DFT results

Task: estimate the GGA-PBEsol result for Y4Al2O9 (P21/c) (compare: mixture).
Answer: Eg (PBEsol) 4.33 eV